{"compound": "Ca8PdAu2", "space_group": "Cm", "method": "DFT-r2SCAN", "ΔEf [eV atom⁻¹]": -0.4}
{"compound": "La-Ru-Zn compound LaRuZn", "space_group": "#14", "method": "DFT-r2SCAN", "Drude plasma frequency [eV]": 2.14, "RMS Fermi velocity [×10⁵ m/s]": 2.75, "resistivity–mean free path product (ρλ) [×10⁻¹⁶ Ω m²]": 31.7, "smallest intraband plasma frequency [eV]": 1.87, "maximum plasma frequency [eV]": 2.52, "electrical resistivity times electron mean free path (ρ·λ) for transport along the best axis [×10⁻¹⁶ Ω m²]": 24.1}
{"compound": "Zr-Al-Sn compound Zr12AlSn3", "space_group": "#123", "method": "DFT-r2SCAN", "total magnetic moment per atom [μB per atom]": 0.0}
{"compound": "RbCdSnBr6 (rubidium cadmium tin bromide)", "space_group": "#163", "method": "r²SCAN+rVV10", "Rb 4p PDOS per atom integrated over occupied states": 6.0, "barycentre of the filled part of the Rb 4p band referenced to the valence band edge Ev [eV]": -10.50, "Cd 4d PDOS per atom integrated over occupied states": 10, "barycentre of the filled part of the Cd 4d band referenced to the valence band edge Ev [eV]": -8.41, "Sn 5s PDOS per atom integrated over occupied states": 1.6, "barycentre of the filled part of the Sn 5s band referenced to the valence band edge Ev [eV]": -6.24}
{"compound": "Y-Pd-Cu compound Y3Pd8Cu", "space_group": "#160", "method": "DFT-r2SCAN", "unscreened Drude plasma energy [eV]": 3.27, "minimum unscreened plasma energy over polarizations [eV]": 3.05, "lowest plasmon energy [eV]": 9.36, "solar energy absorption of an opaque layer [%]": 40, "luminous transmittance of a 10 nm thick film [%]": 21, "spectral extent of optical hyperbolicity [eV]": 0.00}
{"compound": "Y7Ru2Te2", "space_group": "Imm2", "method": "DFT-r2SCAN", "Te 5p PDOS per atom integrated over occupied states": 4.5, "band center ε_5p − EF of occupied Te states [eV]": -4.00}
{"compound": "TaAl2", "space_group": "Pnma", "method": "DFT-r2SCAN", "unscreened Drude plasma energy [eV]": 4.05, "minimum unscreened plasma energy over polarizations [eV]": 3.48, "lowest plasmon energy [eV]": 18.51, "solar energy absorption of an opaque layer [%]": 45, "luminous transmittance of a 10 nm thick film [%]": 21, "spectral extent of optical hyperbolicity [eV]": 0.00}
{"compound": "ScZr4S8 (scandium zirconium sulfide)", "space_group": "#166", "method": "DFT-r2SCAN", "Sc-site Vzz [×10²¹ V/m²]": 0.74, "asymmetry parameter of the electric field gradient at Sc": 0.00, "magnitude of the Sc quadrupole coupling constant [MHz]": 3.96, "maximum scandium nuclear quadrupole resonance (NQR) frequency [MHz]": 0.848}
{"compound": "Mg-Ir-In compound MgIr2In2", "space_group": "#71", "system": "193Ir Mössbauer parameters", "method": "DFT-r2SCAN", "Ir isomer shift δ (vs. Ir metal) [mm/s]": -0.01}
{"compound": "Na6MnO4 (sodium manganese oxide)", "space_group": "#186", "method": "r²SCAN+U", "E_VBM − E_VBM(opposite spin) [eV]": 1.52, "energy of the other spin channel's band edge above the conduction band minimum [eV]": 0.30}
{"compound": "Ga-Al compound Ga5Al4", "space_group": "#139", "method": "DFT-r2SCAN", "density of states at the Fermi level [per eV per atom]": 0.38}
{"compound": "Ca-Mg-Pd-Ga compound Ca2MgPd4Ga3", "space_group": "#115", "method": "DFT-r2SCAN", "avg. Bader charge (Ca) [e]": 1.43, "avg. Bader charge (Mg) [e]": 1.52, "avg. Bader charge (Pd) [e]": -1.12, "avg. Bader charge (Ga) [e]": 0.03}